* 4H-silicon carbide (P6_3mc), copper at the carbon position, 1×10²⁰ cm⁻³ neutral defects on carbon k sites in 4H, 3 unpaired spins each: PBEsol (partly with r2SCAN force constants) + T-matrix and Boltzmann transport (remark: the same calculation in r2SCAN missed its lab check; leaves out scattering by the defect's spin or reorientation; from a small supercell, whose images affect the defect strongly) ⟨τ_ph-def⁻¹⟩ at 2 THz (mass difference only) 0.32 ns⁻¹, ⟨τ_ph-def⁻¹⟩ at 3 THz (mass difference only) 2.0 ns⁻¹, ⟨τ_ph-def⁻¹⟩ at 4 THz (mass difference only) 9.1 ns⁻¹, ⟨τ_ph-def⁻¹⟩ at 6 THz (mass difference only) 140 ns⁻¹, ⟨τ_ph-def⁻¹⟩ at 8 THz (mass difference only) 92 ns⁻¹, ⟨τ_ph-def⁻¹⟩ at 12 THz (mass difference only) 55 ns⁻¹
* β-gallium(III) oxide (C2/m), iron at the gallium position, octahedral Ga site, neutral charge state with 5 unpaired electrons, defect concentration 1×10²⁰ cm⁻³: r2SCAN + T-matrix and Boltzmann transport (remark: this method missed its lab check; leaves out scattering by the defect's spin or reorientation; the change in the bonds probably reaches beyond the atoms calculated) ⟨τ_ph-def⁻¹⟩ at 1.5 THz (mass difference only) 0.017 ns⁻¹, ⟨τ_ph-def⁻¹⟩ at 2 THz (mass difference only) 0.061 ns⁻¹, ⟨τ_ph-def⁻¹⟩ at 3 THz (mass difference only) 0.30 ns⁻¹, ⟨τ_ph-def⁻¹⟩ at 4 THz (mass difference only) 2.4 ns⁻¹, ⟨τ_ph-def⁻¹⟩ at 6 THz (mass difference only) 4.6 ns⁻¹
* indium gallium zinc oxide (R3m), tin at the zinc position, modeled as ordered, q = +2 defects at 1E20/cm³, no phonon scattering by electrons or holes: HSE06 (partly with r2SCAN force constants) + T-matrix and Boltzmann transport (remark: the same calculation in r2SCAN missed its lab check on dopants that give free carriers; the real, disordered material conducts heat much less well) ⟨τ_ph-def⁻¹⟩ at 0.5 THz (mass difference only) 0.0033 ns⁻¹, ⟨τ_ph-def⁻¹⟩ at 1 THz (mass difference only) 0.061 ns⁻¹, ⟨τ_ph-def⁻¹⟩ at 1.5 THz (mass difference only) 0.40 ns⁻¹, ⟨τ_ph-def⁻¹⟩ at 2 THz (mass difference only) 2.2 ns⁻¹, ⟨τ_ph-def⁻¹⟩ at 3 THz (mass difference only) 23 ns⁻¹, ⟨τ_ph-def⁻¹⟩ at 4 THz (mass difference only) 39 ns⁻¹